Computed values

crystal; symmetry; case; method; DOS within ~0.4 eV of E_F [states/eV per atom]
tetragonal Ni₃RhLa₂Si₄; P-4m2; neutral O interstitial defect, 30-atom simulation cell; WC; 0.540